Computed values

Calculations on epsilon-Ag3Sn (space group Pmmn, orthorhombic) with DFT-r2SCAN yield a density of states within about 0.4 eV of the Fermi level of 0.260 states/eV per atom. Calculations on CdZn2Sb2 (space group P-3m1) with DFT-r2SCAN yield a density of states within about 0.4 eV of the Fermi level of 0.250 states/eV per atom.